Crystal & Space group & Case & Functional & Result \\
\hline
Sn3PbSi & R3m & - & HSE06 & density of states within about 0.2 eV of the Fermi level 0.059 states/eV per atom \\
CaTiCu2 & P4/mmm & - & HSE12 & density of states within about 0.2 eV of the Fermi level 0.430 states/eV per atom; spin polarisation near the Fermi level -12.68 %; largest spin moment on one atom 0.599 μB \\
Ta2W2Ti & I4mm & - & r2SCAN+rVV10 & density of states within about 0.2 eV of the Fermi level 1.168 states/eV per atom \\
ordered Hf0.2Zr0.8 & Immm & (010) in-plane biaxial strain of -2% & PBEsol & density of states within about 0.2 eV of the Fermi level 0.942 states/eV per atom; energy relative to the unstrained cell 11.36 meV/atom; mean in-plane stress, positive in tension -4.189 GPa \\